DFT results

Crystal & Symmetry & Case & Functional & C_Q(¹¹⁵In) [MHz] & Voronoi spin population of the atom [electrons] \\
\hline
bixbyite In2O3 & Ia-3 & O-site N complexed with In-site Zn, charge +3, spin 1/2, on the In site with 6 O at a mean 2.19 Å, about C1 symmetry, nucleus: In with 6 O at 2.11 to 2.36 Å, 3.43 Å from the atom with the most spin & r2SCAN on HSE06 geometries & 244 & 0.006 \\